Compound & Symmetry & System & Functional & Remark & Result \\
\hline
otherwise unpassivated GaSb(110) surface & - & reaction CH3* → CH2* + H* (decomposition of an adsorbed fragment; the group's H moves to a surface Ga atom that is two bonds from its site, and its C atom bonds to a surface Sb atom that is bonded to its site) at two bonded surface atoms (Ga-CH3 and Sb-H), 1.58 nm² cell & transition-state theory on r2SCAN+rVV10 & this method missed its lab check on barriers; a structure isn't fully relaxed & log10 of the rate constant in s⁻¹ at 400 °C -9.9; log10 of the rate constant in s⁻¹ at 550 °C -5.7; log10 of the rate constant in s⁻¹ at 700 °C -2.8 \\
isolated gold adatom on the (111) surface of aluminum subjected to 1.5% tensile biaxial strain & - & - & RPBE & not checked against measurements & hopping barrier along the easiest diffusion direction 0.119 eV; activation energy for adatom exchange with a surface atom 0.465 eV \\
rearranged OH-terminated amorphous SiO$_{2}$ after adsorption of 1.4 HF/nm² & - & reaction HF(g) → HF(surface, split or whole), 1.45 nm² cell & RPBE//r2SCAN+rVV10 & not checked against measurements; a rebuilt layer, which a real surface needn't reach; one patch of a glass that a learned potential made & avg. reaction energy, zero to current coverage -0.80 eV; incremental reaction energy, averaged from 0.7 per nm² up to this coverage -0.73 eV \\
monoclinic HfO2 & P21/c & F on O's site next to S on O's site, charge -1, on the O site with 3 Hf at 2.04 to 2.14 Å, atom: S with 4 Hf at 2.36 to 2.68 Å, 5 O at 2.56 to 2.99 Å and 1 F at 2.65 Å, part of the defect & r²SCAN & - & ground-state q$_{Bader}$(S) -1.24 e \\
aqueous Si-O hydrolysis of low-k OSG (cluster model Si(CH$_{3}$)(OH)$_{2}$-OSiH$_{3}$) & - & 2 further explicit waters, in pure water, associative path & ωB97M-V/SMD//B3LYP-D4 & this method missed its lab check & ΔE$_{elec}$ of the reactant complex vs. separated reactants -42.1 kJ mol⁻¹; electronic energy ΔE of transition state 1 (2 hydrogen transfers and Si–O bond formation) referenced to the free reactants 51.5 kJ mol⁻¹; electronic energy of INT1 (adduct) relative to the isolated reactants 49.9 kJ mol⁻¹; ΔE(TS2, H transfer) relative to separated reactants 50.4 kJ mol⁻¹; electronic energy of the second intermediate (adduct) relative to the isolated reactants 10.7 kJ mol⁻¹; electronic energy of the third TS with respect to the isolated reactants, Si-O bond cleavage coupled with transfer of 3 H 54.5 kJ mol⁻¹ \\
Ga-N bond breaking by HBr(aq) in GaN modeled as a Ga(OH)$_{2}$(H$_{2}$O)-NHGa(OH)$_{2}$(H$_{2}$O) cluster & - & 3 further explicit waters, etchant at 1 mol/L, its parts already together, a path on which the metal first binds the new group & r2SCAN-D4/SMD//B3LYP-D4 & this method missed its lab check; includes the metal's uptake of water; the metal may hold too few waters; forms with a further bridge, which can be much lower, were left out & complexation free energy at 25 °C (reactant complex minus separated reactants) -36.6 kJ mol⁻¹; free energy of the Ga–Br bond-forming transition state TS1 relative to the isolated reactants at 25 °C -22.8 kJ mol⁻¹ \\
amorphous oxide of In and Zn in the atomic ratio 2:1 & - & Zn atom (bonded to 4 O; 3.89 Å from the defect) at interstitial H (charge -1; as H on metal; nearest metals In at 1.8 Å, In at 1.8 Å, In at 3.2 Å, In at 3.5 Å and In at 3.6 Å) & HSE06 on r2SCAN geometries & such values missed their lab check; a learned potential made the glass; usually not the lowest form at this charge; includes a lasting rearrangement of the glass & zinc-67 quadrupolar coupling C_Q -25.5 MHz \\
WSe$_{2}$ (monolayer) & - & etch step O3(g) → O (on 1 Se) + O2 (near the surface, with no covalent bond to it) (O3 breaking its O-O bond), 1.51 nm² cell & rev-vdW-DF2//r2SCAN+rVV10 & not checked against measurements; a spin crossing wasn't calculated & E(TS) − E(adsorbed state) 0.67 eV; TS energy relative to separated reactants 0.34 eV; overall activation energy, taken as the largest climb from any state to a later one 0.67 eV \\
O interstitial defect in amorphous In$_{2}$O$_{3}$ & - & at a site where it rests at charge 0 as a peroxide ion, with O bonded to In at 2.16 Å, In at 2.22 Å, and O bonded to In at 2.11 Å, In at 2.33 Å, In at 2.53 Å & HSE06 & a learned potential made the glass; not checked against measurements, and a related check on crystals missed; a single hole may be bound too weakly; one site in one model & defect correlation energy U_eff -0.62 eV \\
a free-standing (0001) film of 6 cation layers cut from wurtzite (P63mc) ZnO & - & 2×2 cell, with 1 × (NH2⁻ added on the positive face and H⁺ added on the negative face) per 36 Å² cell & r2SCAN+rVV10 & not checked against measurements; unsure, as the film's gap is nearly or fully closed in r2SCAN+rVV10; sensitive to the arrangement of H & ΔE$_{vac}$ (P+ surface minus P− surface) -3.57 eV \\
V at the Rh(111)/α-Al$_{2}$O$_{3}$(0001) coincidence interface with Al-terminated α-Al$_{2}$O$_{3}$ & - & substituting on the most compressed Rh site, one solute atom per 0.75 nm², matched at 3:1 surface cells, rotated by 30°, Al2O3 strained by -2.2% and -2.2% & r²SCAN & not checked against measurements; an idealized interface, with no sites tried inside the Al2O3; the cell's two interfaces act on each other across the thin layer; the host has moments that may be an artifact & E$_{seg}$ relative to a substitutional site in bulk Rh (negative if bound) 0.14 eV \\
the gas-phase dissociative ionization e⁻ + BMe2(NiPr2) → BMe2⁺ + NiPr2 + 2 e⁻ & - & - & PBE0-D3(BJ)//ωB97X-D3(BJ) & not checked against measurements & E$_{th}$ (thermochemical, 0 K) 10.98 eV \\
Mo-substituted rutile GeO$_{2}$ (P42/mnm) ([Mo] = 2.2×10²¹ cm⁻³, 6.25% of Ge sites) & - & periodic array of neutral dopants, at the undoped r2SCAN lattice, no spin-orbit coupling & HSE06 on r2SCAN geometries & not checked against measurements; other states lie between the host-like edges & computed doping-induced band gap change between the host-like band edges 0.303 eV; computed lowest unoccupied minus highest occupied band energy in the doped supercell over the k-point set 1.940 eV \\
vacuum-separated Hf$_{0.5}$Zr$_{0.5}$O$_{2}$ (001) slab containing 6 cation layers and constructed from the monoclinic structure (space group P21/c) & - & Hf and Zr in alternate planes, 2×1 cell, bare, doped with 1 Ca for Hf and 1 O vacancy per 53 Å² cell, dopants in the middle layers & r2SCAN+rVV10 & not checked against measurements & mean doping-induced bond-vector change in cation layer 1 from the face with the higher pre-doping vacuum level 0.25 angstrom; mean doping-induced bond-vector change in cation layer 2 from the face with the higher pre-doping vacuum level 0.32 angstrom; mean doping-induced bond-vector change in cation layer 3 from the face with the higher pre-doping vacuum level 0.44 angstrom; mean doping-induced bond-vector change in cation layer 4 from the face with the higher pre-doping vacuum level 0.27 angstrom; mean doping-induced bond-vector change in cation layer 5 from the face with the higher pre-doping vacuum level 0.12 angstrom; mean doping-induced bond-vector change in cation layer 6 from the face with the higher pre-doping vacuum level 0.07 angstrom \\
1 ML Ge/Si(001)-2×1, otherwise clean & - & band of the scissor of SiH2 bonded to two Ge (one mode per cell) at the reacting site before the step SiH2* → SiH* + H* (bridging neighbouring atoms of two dimers in one row (Ge and Ge)), 2.4 nm² cell & PBEsol & - & harm. freq. 856 cm⁻¹ \\
the reaction AlFI3* → AlI3* + F* on Al-terminated D023-ZrAl3(110) & - & - & harmonic transition-state theory on RPBE//rev-vdW-DF2 & DFT didn't follow the whole path & log10 of the rate constant of the forward reaction in s⁻¹ at 200 °C 4.0; log10 of the rate constant of the forward reaction in s⁻¹ at 300 °C 5.5; log10 of the rate constant of the forward reaction in s⁻¹ at 400 °C 6.6; base-10 logarithm of the per-site reverse rate constant in s⁻¹ at 300 °C and unit coverages 0.8 \\
surface reaction AlCl₃* → AlCl₂* + Cl* over Al₃Sc(111) (Al/Sc termination) at an acac coverage of 2.5 per nm² & - & 2.03 nm² cell, acac: acetylacetonate & rev-vdW-DF2 & this method missed its lab check on clean surfaces' barriers; the layer rearranges into a higher form than its reference, and a lower one may exist; the barrier may be too high, as the path starts above the reactants' lowest state & energy barrier for the surface reaction from the adsorbed initial state 0.59 eV \\
a-InGaZnO$_{4}$ (cooling rate 3 K/ps) & - & Zn atom (bonded to 4 O; 3.00 Å from the defect) at interstitial H (charge -1; as H on metal; nearest metals Zn at 1.6 Å, Ga at 1.7 Å, Zn at 3.0 Å, Ga at 3.2 Å and In at 3.3 Å) & r²SCAN & such values missed their lab check; a learned potential made the glass; usually not the lowest form at this charge & zinc-67 quadrupolar coupling C_Q 26.7 MHz; η (EFG) 0.57 \\
O-transfer step from adsorbed CCHCO to the Ir(100) surface, CCHCO* → CCHC* + O* & - & - & harmonic transition-state theory on optB88-vdW//rev-vdW-DF2 & the same calculation in rev-vdW-DF2 missed its lab check on barriers & log10 of the rate constant of the forward reaction in s⁻¹ at 200 °C -1.0; log10 of the rate constant of the forward reaction in s⁻¹ at 300 °C 1.3; log10 of the rate constant of the forward reaction in s⁻¹ at 400 °C 2.9; base-10 logarithm of the per-site reverse rate constant in s⁻¹ at 300 °C and unit coverages 7.4 \\
otherwise H-passivated C(110) diamond surface & - & reaction BH3(g) → BH2* + H* (dissociative adsorption) at two bonded surface atoms (bare C and bare C), 1.07 nm² cell & transition-state theory on r2SCAN+rVV10 & this method missed its lab check on barriers & log10(k/s⁻¹) from the adsorbed state at 700 °C 12.1; log10(k/s⁻¹) from the adsorbed state at 900 °C 12.2; log10(k/s⁻¹) from the adsorbed state at 1100 °C 12.3 \\
4H-SiC & P6$_{3}$mc, hexagonal & carbon vacancy next to silicon on the carbon site, on the quasi-cubic site of C and the quasi-cubic site of C, net spin 0 μB at charge +2 and 1 μB at charge +1 & r²SCAN & such values missed their lab check & ΔE$_{rel}$ at q = +2, initial geometry q = +1 0.46 eV; Huang–Rhys factor in charge state +2, starting from the geometry of charge state +1 12; effective vibrational quantum ħΩ at charge +2 along the generalized coordinate Q between charge states +2 and +1 34 meV; ΔE$_{rel}$ at q = +1, initial geometry q = +2 0.49 eV; Huang–Rhys factor in charge state +1, starting from the geometry of charge state +2 12; effective vibrational quantum ħΩ at charge +1 along the generalized coordinate Q between charge states +2 and +1 35 meV \\
bare (111)-oriented copper surface & - & Sn atom (in C6H18N3Sn; bonded to 3 N, and to 3 Cu of the surface) of reacted Sn(NMe2)4 (split into C6H18N3Sn (on Cu) and C2H6N (on Cu)), coverage 0.67 per nm² & RPBE ΔSCF on r2SCAN+rVV10 geometries & not checked against measurements; other products may be lower & core-level Sn 3d5/2 binding-energy shift (relative to Sn bonded to 4 N in gaseous Sn(NMe2)4, after adding the adsorbate-free surface's work function) -1.33 eV \\
vertically stacked bilayer of SnSSe over ZrS$_{2}$ (SnSSe ordered S-Sn-Se from below) at the midway point between AbC AcB and AbC BaC stacking & - & sites lettered from the bottom, anions in capitals, strained to a common lattice & LDA & not checked against measurements & relative stacking energy (AbC AcB set to zero) 22.90 meV per unit cell; distance from the top atomic plane of the lower layer to the bottom atomic plane of the upper layer 2.919 angstrom; electrostatic potential offset between vacuum plateaus (top minus bottom) 320.3 mV \\
Ru2Al3 & I4/mmm & Rh migration by the vacancy mechanism, on Ru's site, paired with a vacancy of Ru, rich limits set by the pure elements or spontaneous vacancies, ignoring other compounds & RPBE on r2SCAN geometries & the same calculation in r2SCAN missed its lab check; an upper bound; diffusion in real samples may be far faster & E$_{a}$ for diffusion, equilibrium c$_{v}$, Ru-rich 5.25 eV; E$_{a}$ for diffusion, equilibrium c$_{v}$, Al-rich 3.57 eV \\
sodium adatom on gold (111) & - & - & r2SCAN+rVV10 & - & distance to the closest Au atom at the energetically most favorable site 2.93 angstrom; height above the topmost atom of the clean surface at the most stable adsorption site 2.39 angstrom; net atomic charge from Bader analysis at the most stable site 0.86 e; adatom local spin magnetic moment, magnitude, by Hirshfeld analysis at the energetically most favorable site 0.00 μ_B; hcp-hollow energy minus fcc-hollow energy -0.003 eV \\
transition state of the gas-phase addition Ta((CH3)3CN)(N(CH3)2)3 + SiH4 → Ta((CH3)3CNH)(N(CH3)2)3(SiH3) & - & singlet path & ωB97X-D3(BJ) & - & magnitude of ν$_{imag}$ 1501 cm⁻¹; tantalum–hydrogen interatomic distance for the additional bond joining the reactants 1.93 angstrom; MBO of the extra Ta–H bond between the two reactants 0.25; sum of Hirshfeld atomic charges Σq over the fragment from reactant 1 0.11 e \\
monoclinic ZrO$_{2}$ & P2$_{1}$/c, monoclinic & substitutional gold impurity at the zirconium site, charge -2, spin 1/2, about C1 symmetry, nucleus: O with 4 Zr at 2.11 to 2.28 Å, 4.49 Å from the atom with the most spin & HSE06 & - & isotropic hyperfine parameter a for ¹⁷O -4.43 MHz; uniaxial hyperfine constant b of the oxygen-17 nucleus (A∥ = a + 2b) -1.53 MHz; eQV_zz/h at the ¹⁷O nucleus -0.72 MHz; quadrupole asymmetry parameter 0.20; atomic spin population (Voronoi partitioning) 0.009 electrons; N$_{s}$↑ − N$_{s}$↓ in the atom's PAW sphere 0.001 electrons \\
P absorbed at a subsurface interstitial site of the Mo/Si-terminated tetragonal MoSi$_{2}$(110) surface & - & 1.9 P atoms/nm², most stable site 2.15 to 4.3 Å deep & RPBE on rescaled rev-vdW-DF2 geometries & the same calculation in rev-vdW-DF2 missed its lab check on pure metals; metastable, as a structure with a displaced host atom lies over 1 eV lower & absorption energy of P relative to PH$_{3}$(g) − 3/2 H$_{2}$(g) (negative = exothermic) 5.42 eV; ΔE vs. P(ads) 6.77 eV \\
Ru(0001) slab with an ordered (2×2) overlayer of O adatoms in threefold hcp positions (¼ monolayer) & - & C atom (bonded to 2 H and 2 C; one of 2 alike) of intact adsorbed BuOH, coverage 0.99 per nm² & r2SCAN ΔSCF on r2SCAN+rVV10 geometries & not checked against measurements; the hole is probably overscreened in this small cell & core-level C 1s binding-energy shift (relative to C bonded to 2 H and 2 C in gaseous BuOH, a mean over 2 such atoms, after adding the adsorbate-free surface's work function) -0.62 eV; final-state (screening) part of the C 1s shift (relative to C bonded to 2 H and 2 C in gaseous BuOH, a mean over 2 such atoms, after adding the adsorbate-free surface's work function) -1.49 eV \\
Ga vacancy near the interface between SiO$_{2}$ and GaN(1$\bar{1}$00) & - & 3.4 Å into the GaN from interface 2, at a site bonded to 4 N & r²SCAN & one site in one model; a metastable level in HSE06; a broken-symmetry spin state; the same calculation in HSE06 missed its lab check & ε(+1/0) − E$_{VBM}$, GaN 0.08 eV \\
β-Si$_{3}$N$_{4}$ & - & substitutional silver impurity at the silicon site, charge 0, spin 3/2, about Cs symmetry, nucleus: Si with 4 N at 1.72 to 1.73 Å, 1.73 Å from the atom with the most spin, the lower in axial coupling's size of 2 such & DD-PBE0 on HSE06 geometries & the isotropic part lacks core polarization & isotropic ²⁹Si hyperfine parameter A$_{iso}$ 7.46 MHz; ²⁹Si anisotropic HFCC A$_{aniso}$ (A∥ = A$_{iso}$ + 2A_aniso) -0.43 MHz \\
cubic GaAs & - & tungsten interstitial, charge +3, spin 3/2, about Td symmetry, nucleus: W with 4 Ga at 2.69 to 2.70 Å and 6 As at 2.80 to 2.81 Å, part of the defect and with the most spin & r2SCAN on HSE06 geometries & transition-metal guests' couplings missed their lab check; the orbital term is left out, and may be large; the isotropic part lacks core polarization; in a test radical the isotropic part was over 25% off the all-electron value & ¹⁸³W anisotropic HFCC (A∥ − A$_{iso}$)/2 0.00 MHz \\